We ran DFT-r2SCAN on Li<sub>5</sub>CuO<sub>4</sub> (No. 12) (-1% isotropic strain within the (100) plane) (remark: without LO-TO splitting) and found that its top zone-centre optical mode is 660 cm⁻¹.
When MgInGa<sub>4</sub>Se<sub>8</sub> (No. 216) is calculated with DFT-HSE06 (remark: without LO-TO splitting), the top zone-centre optical mode is 275 cm⁻¹.
When LaPbO<sub>2</sub>Br (No. 107) is calculated with DFT-r2SCAN (remark: without LO-TO splitting), the top zone-centre optical mode is 433 cm⁻¹.
When AlNb<sub>2</sub>C<sub>2</sub> (No. 71) is calculated with DFT-HSE06 (remark: without LO-TO splitting), the top zone-centre optical mode is 645 cm⁻¹.
When Cu<sub>8</sub>Ga (No. 139) is calculated with PET-OMat-S (machine-learned potential) (remark: without LO-TO splitting), the top zone-centre optical mode is 212 cm⁻¹.
We ran DFT-PBEsol on rhombohedral SrCaZrPbO₆ (R3, rhombohedral) (-1.6% uniaxial strain along [1-100]) (remark: without LO-TO splitting) and found that its top zone-centre optical mode is 697 cm⁻¹.
We ran DFT-PBEsol on L12 PtPd3 (Pm-3m) (remark: without LO-TO splitting) and found that its top zone-centre optical mode is 226 cm⁻¹.
When ordered Mg<sub>0.2</sub>Hg<sub>0.8</sub>S<sub>0.2</sub>Te<sub>0.8</sub> (No. 119) (biaxially strained by +1.5% in the (001) plane, cell otherwise fixed) is calculated with DFT-PBEsol (remark: without LO-TO splitting), the top zone-centre optical mode is 255 cm⁻¹.